Simulation summary

r²SCAN + SOC predicts that Cd<sub>2</sub>Sn<sub>2</sub>Sb<sub>3</sub>As [C2] (remark: The undoped crystal's own electrons and holes change the coefficient by 10 μV/K or more up to 10¹⁹ per cm³ at 300 K, up to 10¹⁹ at 600 K and up to 10²⁰ at 900 K, and the second set's often at heavier doping and lower temperature too. Those values, of which some even have their sign reversed, hang on the gap, and on giving electrons and holes the same relaxation time. r2SCAN usually makes a gap too narrow. HSE06 gives these bands a gap of 0.04 eV) has an intrinsic thermopower at 300 K of -70 μV K⁻¹, an intrinsic thermopower at 600 K of -74 μV K⁻¹ and an intrinsic thermopower at 900 K of -91 μV K⁻¹.